We ran transition-state theory on r2SCAN+rVV10 on the reaction N-H* + Ru(tmm)(CO)3 → N-Ru(CO)3(tmm·H)* (Ru(tmm)(CO)3 = tricarbonyl(trimethylenemethane)ruthenium) at a full inhibitor layer of benzoic acid (bound by PhCOOH + NH2* → C7H5O2* + NH3; 4.3 per nm²), less one molecule per cell, on amorphous Si3N4 with 4.3 NH2 and 4.3 NH per nm² (1.16 nm² cell, gas at 10 Pa) (remark: not checked against measurements; from a constrained structure, not a true saddle; its edge-sharing tetrahedra may be unusually reactive; one patch of a glass that a learned potential made; the slab has a lower form; the true top may be higher; with estimated vibrations) and found that its log10 of the pre-exponential factor for the reaction from the adsorbed state in s⁻¹ at 250 °C is 13.2 and its log k (base 10, k in s⁻¹) for the surface reaction from the adsorbed state at 250 °C is -12.9.